First-principles data

r2SCAN run on MgRh4Zn2Ga [P4/mmm] finished: unscreened Drude plasma frequency ħω_p = 6.37 eV, lowest unscreened intraband plasma energy over electric-field directions = 6.21 eV, lowest plasmon excitation energy = 16.00 eV, localized surface plasmon resonance quality factor −ε_1/ε_2 at 633 nm = 0.04, α_s (opaque sample) = 38 %, visible light transmittance of a 10 nm film = 30 %